{"compound": "thermal atomic layer deposition of platinum on Pt(111) from alternating pulses of Pt(CH3)2(1,5-cyclooctadiene) and O2", "system": "doses: 10 Pa for 2 s then 100 Pa for 10 s, with 5 s purges, cod: 1,5-cyclooctadiene", "method": "a mean-field microkinetic model on rev-vdW-DF2 (worse than guessing on published processes)", "remark": "this model missed its lab check; the precursor already loosens a ligand as it lands; the model has no sink for the precursor's carbon, so any that stays limits growth; self-limited growth, with solid C favoured", "net Pt growth per cycle (200 °C) [atoms/nm²]": 1.0}